Ag₃Sn₅ [Cm, monoclinic] | DFT-HSE06 | cell volume per atom 24.1 Å3/atom